DFT results

BAs (space group #194); GFN1-xTB (tight binding); elastic constant C44: 4.29 GPa; Poisson's ratio (Hill average): 0.272; vs measured: BAs (cubic, F-43m): Poisson's ratio = 0.22
CoMg$_{2}$ (space group #180); EAM (force field) (remark: doubtful: it relaxed to a cell whose proportions differ from the given one's by over 8%); elastic constant C44: 16.12 GPa; Poisson's ratio (Hill average): 0.366; longitudinal speed of sound in a polycrystal: 5.450 km/s; transverse speed of sound in a polycrystal: 2.506 km/s; elastic Debye temperature: 314.4 K
Al$_{7}$Rh$_{3}$TaW (space group #149); PET-OMAD-S (machine-learned potential); elastic constant C44: 62.49 GPa; Poisson's ratio (Hill average): 0.315; longitudinal speed of sound in a polycrystal: 5.548 km/s; transverse speed of sound in a polycrystal: 2.881 km/s; elastic Debye temperature: 391.0 K
Pb$_{2}$Pt (space group #140); PET-OMat-S (machine-learned potential); elastic constant C44: 7.46 GPa; Poisson's ratio (Hill average): 0.407; longitudinal speed of sound in a polycrystal: 2.425 km/s; transverse speed of sound in a polycrystal: 0.961 km/s; elastic Debye temperature: 111.7 K
TiSiGeNbO$_{8}$ (space group #119); MACE-MPA-0 (machine-learned potential); elastic constant C44: 59.14 GPa; Poisson's ratio (Hill average): 0.331; longitudinal speed of sound in a polycrystal: 7.833 km/s; transverse speed of sound in a polycrystal: 3.941 km/s; elastic Debye temperature: 594.1 K
Ru$_{4}$GeSi$_{3}$ (space group #146); PET-OMat-S (machine-learned potential); elastic constant C44: 74.14 GPa
FeCo2MnNi4 (space group P-4m2); MACE-MPA-0 (machine-learned potential); elastic constant C44: 134.0 GPa; Poisson's ratio (Hill average): 0.276; longitudinal speed of sound in a polycrystal: 6.099 km/s; transverse speed of sound in a polycrystal: 3.394 km/s; elastic Debye temperature: 500.8 K
Al$_{2}$IrTa (space group #119); MACE-MPA-0 (machine-learned potential); elastic constant C44: 59.32 GPa; Poisson's ratio (Hill average): 0.373; longitudinal speed of sound in a polycrystal: 4.991 km/s; transverse speed of sound in a polycrystal: 2.245 km/s; elastic Debye temperature: 303.3 K